[r2SCAN meta-GGA] LaMg2Ni9 (11-20) [R-3m]: γ_surf = 1.81 J m⁻²
[r2SCAN meta-GGA] HgAs2O6 [P-31m], (10-11) surface: γ_surf = 0.79 J m⁻²
[r2SCAN meta-GGA] TiGa2 (0 0 1) [I4_1/amd]: γ_surf = 1.36 J m⁻²
[r2SCAN+rVV10] Ag2HgSiTe3Se (0 1 0) [Cm]: γ_surf = 0.44 J m⁻²
[r2SCAN meta-GGA] BiScO3 (10-10) [R3c]: γ_surf = 1.02 J m⁻²
[r2SCAN meta-GGA] Mn5Ni8Sn3 (11-20) [R-3m]: γ_surf = 1.45 J m⁻²
[r2SCAN meta-GGA] FePd5 (0 0 1) [Cmmm]: γ_surf = 1.77 J m⁻²
[r2SCAN meta-GGA] Sr2OTe (0 0 1) [P4/nmm]: γ_surf = 0.15 J m⁻²
[r2SCAN meta-GGA] Ta2CoB2 (0 1 1) [Immm]: γ_surf = 3.46 J m⁻²
[r2SCAN meta-GGA] MnIrO4 [Cmmm], (130) surface: γ_surf = 1.51 J m⁻²
[r2SCAN meta-GGA] ZrInSn [Cmcm], (021) surface: γ_surf = 1.16 J m⁻²
[r2SCAN meta-GGA] MnIr2 [Cmcm], (001) surface: γ_surf = 2.05 J m⁻²
[DFT (PBEsol)] Cr3Si (2 2 1) [Pm-3n], spin-paired calculation: γ_surf = 3.61 J m⁻²
[r2SCAN meta-GGA] Hf4NiGa [P4/mcc], (221) surface: γ_surf = 2.11 J m⁻²
[r2SCAN meta-GGA] V3C (11-21) [P6_322]: γ_surf = 2.84 J m⁻²
[r2SCAN meta-GGA] wolframite-type ScNbO4 (1 1 -1): γ_surf = 1.06 J m⁻²
[r2SCAN meta-GGA] Mg2Ru2O7 (1 1 2) [I4_122] (remark: may be polar): γ_surf = 1.18 J m⁻²
[r2SCAN meta-GGA] Hf4CN3 (01-18) [R-3m]: γ_surf = 1.74 J m⁻²
[r2SCAN meta-GGA] Nb5Cu4Si4 (3 2 1) [I4/m]: γ_surf = 2.33 J m⁻²
[r2SCAN+rVV10] BI3 (10-13) [P6_3/m]: γ_surf = 0.12 J m⁻²
[r2SCAN meta-GGA] Zn2GeS4 (1 1 2) [I-4]: γ_surf = 0.57 J m⁻²
[r2SCAN meta-GGA] Cu3Au-type Mn3Ge (1 1 1): γ_surf = 1.33 J m⁻²
[r2SCAN+rVV10] Te3Se (0 0 1) [C2/m]: γ_surf = 0.25 J m⁻²
[r2SCAN meta-GGA] half-Heusler TiCoSb (2 1 0) [F-43m], spin-paired calculation: γ_surf = 2.13 J m⁻²
[r2SCAN meta-GGA] ScCuSi (21-31) [P-62m]: γ_surf = 1.75 J m⁻²
[r2SCAN+rVV10] CaGdHg2 [Fm-3m], (331) surface: γ_surf = 1.04 J m⁻²
[r2SCAN meta-GGA] K2NaAlO3 (1 1 -1) [C2/m]: γ_surf = 0.45 J m⁻²
[r2SCAN meta-GGA] HfSnO4 (1 1 1) [P2/c]: γ_surf = 1.47 J m⁻²
[r2SCAN meta-GGA] TlCu4S3 [P4/mmm], (001) surface: γ_surf = 0.21 J m⁻²
[r2SCAN meta-GGA] TlSe-type In0.5Ga0.5Te (3 2 1): γ_surf = 0.21 J m⁻²
[r2SCAN meta-GGA] V6NiGa (2 0 1) [Pm-3]: γ_surf = 2.59 J m⁻²
[r2SCAN meta-GGA] Sr2CuO2Se (1 1 3) [P4/mmm]: γ_surf = 0.82 J m⁻²